HfZrO4 (#7), Ti_{Hf}-H_{i} pair, polar orthorhombic phase, alternating Hf and Zr (001) layers, charge state -3, C1 symmetry by PBEsol at r2SCAN's lattice -> bond length H-Zr (at the defect) 1.971 Å